DFT results

compound; space group; case; functional; remark; result
perovskite polymorph of SrTiO3; -; (111) epitaxial film at a biaxial misfit strain of -3%, C2/m phase, pseudocubic axes chosen so that a ≤ b ≤ c; DFT-PBEsol; "the same calculation in r2SCAN+rVV10 missed its lab check; r2SCAN+rVV10 missed a lab check of how strain shifts anatase's soft mode; omits the quantum motion that keeps real SrTiO3 non-polar"; "soft-mode frequency along the a axis 77 1/cm; soft phonon frequency for polarization along b 77 1/cm; soft-mode frequency along the c axis 77 1/cm; soft-mode fraction of the ionic dielectric constant along a 0.59; soft-mode fraction of the ionic dielectric constant along b 0.50; c-axis soft-mode contribution normalized to the c-axis ionic dielectric constant 0.50"
bond-breaking step that turns adsorbed CH3C(O)CHC(CH2)O into adsorbed CH3C(O)CHCCH2 plus oxygen adatom on Al/Sc-terminated Al3Sc(111); -; -; rev-vdW-DF2; this method missed its lab check; intrinsic activation energy of the surface step, from the adsorbed reactant 0.46 eV
amorphous indium zinc oxide with an atomic In:Zn ratio of 5:1; -; "In atom (bonded to 5 O; 3.22 Å from the defect) at interstitial H (charge +1; as a hydroxyl; nearest metals Zn at 2.6 Å, In at 2.7 Å, Zn at 2.8 Å, In at 2.9 Å and In at 3.2 Å)"; HSE06 on r2SCAN geometries; "such values missed their lab check, which had only other elements; a learned potential made the glass"; ¹¹⁵In NQCC (C_Q) 376 MHz
cubic HfN; Fm-3m, cubic; oxygen interstitial (O(i)), most stable position, O coordination: 4 Hf + 4 N, O precursor: H2O, by-product: H2; PBEsol on rescaled r2SCAN geometries; not checked against measurements; "dissolution energy neglecting zero-point vibrations 2.31 eV; solution energy including r2SCAN zero-point energy 2.14 eV"
Σ37 (610)[001] symmetric tilt grain boundary in fcc Al; -; -; LAK + Landauer transport; the same calculation in r2SCAN missed its lab check; "resistance-area product 0.277 fΩ m²; mean electron reflection probability 28.4 %; ballistic Landauer conductance per unit area 1.024 ×10¹⁵ S/m²"
O adatom on clean W(110); -; surface coverage 0.88 /nm²; r2SCAN+rVV10; -; "net Bader charge of the adsorbate -1.17 e; adsorption-induced work function change -0.02 eV; adsorbate magnetic moment, Hirshfeld spin analysis, magnitude 0.00 μB"
amorphous phase of In-Ga-Zn-O with 1:1:2 cation stoichiometry; -; "O atom (bonded to 1 In, 1 Ga and 1 Zn; 2.49 Å from the defect) at an O vacancy holding one H (charge +1; as H on metal; the missing O was bonded to 1 In, 1 Ga and 1 Zn; nearest metals Ga at 1.6 Å, In at 2.1 Å, Zn at 2.4 Å, Zn at 3.2 Å and Zn at 3.3 Å)"; DFT (r2SCAN); "such values missed their lab check; a learned potential made the glass"; "¹⁷O quadrupolar coupling constant C_Q 5.58 MHz; quadrupolar asymmetry parameter ηQ 0.45"
gas-phase dissociative ionization e⁻ + ZnMe(OiPr) → Zn(OiPr)⁺ + CH3 + 2 e⁻; -; -; ωB97M-V//ωB97X-D3(BJ); not checked against measurements; thermodynamic energy threshold E_thr at 0 K 11.31 eV